Compound & System & Functional & Remark & Zr 3d5/2 chemical shift referenced to the substrate's own Zr 3d5/2 line [eV] \\
\hline
bare, unpassivated (-111) surface of the monoclinic polymorph of ZrO2 & surface Zr atom (bonded to 5 O, and to O of the adsorbate; 1.0 Å below the adsorbate-free surface's top heavy atom) beside intact adsorbed acetone, adsorption density 0.75 nm⁻² & PBEsol ΔSCF on r²SCAN+rVV10 geometries & its lab check passed, but had no case like this; a bond of the surface opens; less sure for a transition metal in a compound & -0.27 \\